Computed values

At the r2SCAN-D4//ωB97X-D3(BJ) (ωB97X-V for some structures) level, the reactant complex of the gas-phase oxidative addition MoCp(CO)(NO) + HI → MoHCpI(CO)(NO) (S = 0) (remark: not checked against measurements) shows a 298 K enthalpy referenced to the isolated reactants of -98.9 kJ mol⁻¹.
According to ωB97M-V//ωB97X-D3(BJ), the product complex of the gas-phase reaction Si(CH3)2(N(CH3)2)2 + Si(OH)(NH2)3 → Si(CH3)2(N(CH3)2)(OSi(NH2)3) + HN(CH3)2 (singlet; second reactant: a molecular model of a silanol on nitride; surface modeled: silicon nitride) (remark: not checked against measurements) has a 298 K enthalpy referenced to the isolated reactants of -98.1 kJ mol⁻¹.